First-principles data

Zn3Mn (Pm-3m, #221)
functional: MACE-MPA-0 (machine-learned potential)
remark: not the ground state
formation energy: -0.04 eV/atom